First-principles data

With DFT (PBEsol), we obtain for a (001) surface slab of BiPdMg4 (about 10 Å thick, orientation given in the ordered crystal's axes, with cadmium in place of the outermost magnesium) a work function of 3.9 eV.
Calculations on niobium at the tungsten position (NbW) (next to 5 S and 1 Te) in a sheet of W2S3Te (1/12 substitution) with r2SCAN+rVV10 (remark: doubtful) yield a work function of 5.9 eV.
With DFT (PBEsol), we obtain for the (1 0 0) surface plane of AlIr2TaSr (space group I-4m2) (4.2-Å-thick slab) a work function of 3.6 eV.
Calculations on the (10-11) surface plane of Mn2Te3 (space group P63/mcm) (6.1-Å-thick slab) with DFT (PBEsol) yield a work function of 4.6 eV.
Calculations on the (10-10) surface plane of InTi2N MAX phase (10.6-Å-thick slab) with r2SCAN meta-GGA yield a work function of 3.7 eV.
With r2SCAN meta-GGA, we obtain for the (1 1 0) surface plane of half-Heusler NiZrGe (10.3-Å-thick slab) a work function of 3.9 eV.
With DFT-LDA, we obtain for a (101) surface slab of SnRh2Y3 (≈10-Å-thick layer, indices in the ordered crystal's lattice basis) a work function of 3.6 eV.
With HSE06 hybrid DFT, we obtain for a (100) surface slab of Mn2HfP2 (about 8 Å thick, orientation given in the ordered crystal's axes, with rhenium in place of the outermost manganese) a work function of 4.8 eV.
With DFT-LDA, we obtain for the (0 0 1) surface plane of SnInZr (space group Cmcm) (8.3-Å-thick slab) a work function of 4.3 eV.
Calculations on the (110) surface of VIrCuGa (space group F-43m) (6.3 Å film) with HSE06 hybrid DFT yield a work function of 4.8 eV.
Calculations on the (001) surface of PtPd2Cu (space group Cmcm) (5.7 Å film) with r2SCAN meta-GGA yield a work function of 5.2 eV.
With r2SCAN meta-GGA, we obtain for the (11-20) surface plane of Al2C (space group P-3m1) (4.6-Å-thick slab) a work function of 4.9 eV.
Calculations on the (100) surface of TaPt4 (space group I4/m) (12.5 Å film) with HSE06 hybrid DFT yield a work function of 5.0 eV.
With DFT (PBEsol), we obtain for the (1 1 0) surface plane of AlNiRuMn (space group F-43m) (8.2-Å-thick slab) a work function of 4.8 eV.
With DFT (PBEsol), we obtain for a (110) film of BaSr2Zn (about 8 Å thick (on the ordered crystal's own axes), with Ca for the outermost Ba) a work function of 2.7 eV.
With PBEsol+SOC, we obtain for the (100) surface of CoCrAs2 (space group Pmn21) (3.5 Å film) a work function of 5.1 eV.